[HSE06 hybrid DFT] O vacancy with added 2 H near the interface of amorphous SiO2 on amorphous InGaZnO4 (model 2), 5.7 Å into the amorphous SiO2 from interface 1 (remark: one site in one model; shallow levels aren't counted; the passivant doesn't stay bonded at the defect; includes a wider rearrangement of the stack; its depth differs with its charge): stable charge with the Fermi level at the VBM of amorphous InGaZnO4 = 4 e, stable charge with the Fermi level at the CBM of amorphous InGaZnO4 = 0.00 e
[transition-state theory on r²SCAN+rVV10] methyl-terminated OSG (SiCOH) with Me/Si ≈ 0.67 (Si27C18O45H54 cell), one HCl molecule, at one cell's bottleneck, centred 1.96 Å from the nearest atom of the undisturbed glass, closest contact H to O 1.91 Å (remark: not checked against measurements; the glass is a bond-switching model; may hold only below about 10^5 Pa; a lower path may be missing; uncertain by an order of magnitude or more; a real film may be far more permeable): log10 of the permeability in mol/(m s Pa) (that cell's, dilute gas, 25 °C) = -13.0
[r²SCAN+rVV10] β-Si3N4(0001) slab capped with 6.0 NH2/nm² and 6.0 NH/nm², etch step (*N)2(*NH)Si(OH) + H2O(g) → (*N)2Si(OH)2···*NH2 (H2O adding across the Si-N back bond (to *NH), with a neighbouring group of the surface as the proton's relay), 1.50 nm² cell (remark: charges from the smooth valence density): total Bader charge of the atoms that came from the gas (at the transition state) = -0.28 e, total Bader charge of the atoms that came from the gas (with the products adsorbed) = -0.35 e
[ωB97M-V/SMD//B3LYP-D4] hydrolytic Si–O cleavage facilitated by aqueous F⁻ in a Si(OSiH3)(OH)2-OSiH3 cluster representing SiO2, 3 further explicit waters, etchant at 1 mol/L, associative path (remark: this method missed its lab check): gas-phase electronic part of the Gibbs energy barrier at 25 °C = -64.9 kJ/mol, continuum solvation part of the Gibbs energy barrier at 25 °C = 51.0 kJ/mol, zero-point part of the Gibbs energy barrier at 25 °C = 15.6 kJ/mol, thermal enthalpy part of the Gibbs energy barrier at 25 °C = -7.3 kJ/mol, entropic (-TΔS) part of the Gibbs energy barrier at 25 °C = 74.2 kJ/mol
[transition-state theory on r²SCAN+rVV10 (no better than guessing on published processes)] bare TiN(100) versus amorphous Al2O3 with 7.2 OH per nm², initial uptake of Mo(C6H6)2 after the inhibitor bis(dimethylamino)dimethylsilane (100 Pa; a full layer wherever it stays), precursor at 10 Pa (remark: this method missed its lab check on sticking probabilities; first steps on ideal surfaces, not a film's selectivity; one patch of a glass that a learned potential made; the slab has a lower form; this approach missed its lab check on selectivity; uptake on TiN(100) is rough): log10 of the uptake rate on TiN(100) over that on Al2O3 (150 °C) = 6.8
[LAK on r²SCAN geometries] a-In–Ga–Zn–O with cation ratio In:Ga:Zn = 3:1:1, O atom (bonded to 2 In and 1 Ga at 1.83 to 2.19 Å), defect-free, quenched sample 4 (remark: such values missed their lab check; a learned potential made the glass): quadrupole coupling C_Q of ¹⁷O = 5.14 MHz
[r²SCAN+rVV10] native oxide of molybdenum, modeled as amorphous MoO3 with 4.1 OH per nm², reaction O-H* + Ru(EtCp)2 → O-Ru(EtCp)* + EtCpH (Ru(EtCp)2 = bis(ethylcyclopentadienyl)ruthenium), 1.46 nm² cell (remark: not checked against measurements; one patch of a glass that a learned potential made): reaction energy (from the separated reactants to the adsorbed products) = -0.69 eV, reaction energy (from the separated reactants to the separated products) = 0.47 eV, reaction energy (from the separated reactants to the separated products, with the surface annealed) = 0.37 eV, desorption energy of the gaseous product = 1.16 eV
[r²SCAN on HSE06 geometries] orthorhombic HfO2 (hafnium oxide) (#29), oxygen-site carbon, charge -1, spin 1/2, on the O site with 4 Hf at a mean 2.18 Å, about C1 symmetry, nucleus: O with 3 Hf at 2.02 to 2.16 Å, 2.84 Å from the atom with the most spin (remark: the electron may be partly the host's own): quadrupole coupling eQVzz/h of ¹⁷O = 1.62 MHz, net spin on the atom (in its Voronoi cell) = 0.015 electrons